Simulation summary

1. indium monoselenide, two-dimensional crystal: GGA-PBE (remark: without LO-TO splitting) highest phonon wavenumber at q = 0 (without LO–TO splitting) 216 cm⁻¹
2. CoNiGeSi (No. 4): PET-OMat-S (machine-learned potential) (remark: without LO-TO splitting) highest phonon wavenumber at q = 0 (without LO–TO splitting) 385 cm⁻¹
3. Cd₃SeTe₂ (No. 156): PET-MAD-S 1.6 (machine-learned potential) (remark: without LO-TO splitting) highest phonon wavenumber at q = 0 (without LO–TO splitting) 176 cm⁻¹
4. zirconium silicon telluride (No. 129), -3% uniaxial strain along [110]: LDA (remark: without LO-TO splitting) highest phonon wavenumber at q = 0 (without LO–TO splitting) 338 cm⁻¹